When monoclinic Li₂BiInSe₄ in P2/m is calculated with DFT-r2SCAN, the electrons per atom (filled shells, Se 4p) is 4.8 and the band centre from the valence band top (filled shells, Se 4p) is -2.15 eV.
When Ca2Pd4Sn3Bi in P-4m2 is calculated with DFT-r2SCAN, the calculated band gap is 0.00 eV.
When rhombohedral MnTiF₆ in R-3 is calculated with r2SCAN+U, the energy above hull is 0.0 meV/atom and the density is 3.21 g/cm³. Experiment gives MnTiF6 (VF3 type, R-3c) a density of 3.09 g/cm³ (powder, X-ray density).
When monoclinic Sn₄SI₆ in C2/m is calculated with DFT-HSE06, the calculated band gap is 1.75 eV.
When trigonal LiYBe₂H₈ in P-3m1 is calculated with DFT-r2SCAN, the calculated least direct gap is 3.79 eV.
When Co2O(PO4) in I41/amd is calculated with r2SCAN+U, the log moment slope with log volume is 0.33 and the hydrostatic bulk modulus is 160 GPa.
We ran GW (G0W0 from r2SCAN) on monoclinic ZnAl₄O₇ in C2/c and found that its calculated band gap is 7.24 eV.
We ran DFT-r2SCAN on Zr2ON2 in P1 and found that its electrons per atom (filled shells, Zr 4d) is 1.9, its band centre from the valence band top (filled shells, Zr 4d) is -3.16 eV, its electrons per atom (filled shells, O 2p) is 4.9, its band centre from the valence band top (filled shells, O 2p) is -3.93 eV, its electrons per atom (filled shells, N 2p) is 4.2 and its band centre from the valence band top (filled shells, N 2p) is -2.06 eV.
When 193Ir Mössbauer spectroscopy of orthorhombic TiTaVIr in Pmmm is calculated with DFT-r2SCAN, the isomer shift against Ir metal (Ir) is 1.65 mm/s.
We ran DFT-r2SCAN on Hf3ZrC4 in Pm-3m and found that its colour CIELAB (L*) is 72, its colour CIELAB (a*) is 1, its colour CIELAB (b*) is 4 and its colour CIELAB (C*) is 4.
We ran DFT-r2SCAN on NbCo4Al5 in P4/mmm and found that its nearest neighbours (Co–Al) is 2.44 Å and its nearest neighbours (Nb–Nb) is 2.84 Å.
When La2RhPd2 in Amm2 is calculated with DFT-r2SCAN, the electrons per atom (filled shells, La 5d) is 2.0, the band centre from the Fermi level (filled shells, La 5d) is -2.49 eV, the electrons per atom (filled shells, La 4f) is 0.2, the band centre from the Fermi level (filled shells, La 4f) is -2.10 eV, the electrons per atom (filled shells, Rh 4d) is 8.4 and the band centre from the Fermi level (filled shells, Rh 4d) is -2.21 eV.